Simulation summary

Calculations on NbSi3C4 (space group P3m1) with optB88-vdW yield a ΔHf of -0.06 eV/atom.
With PBEsol, we obtain for cesium silver oxide (CsAgO) (space group I4/mmm) (initial structure: I4/mmm) a ΔHf of -0.82 eV/atom.
Calculations on the Mn-Pd-Pt-Ni compound MnPdPt2Ni4 (space group Pmm2) with PBE yield a ΔHf of -0.12 eV/atom.
With LDA, we obtain for B82 Ni2In a ΔHf of -0.04 eV/atom.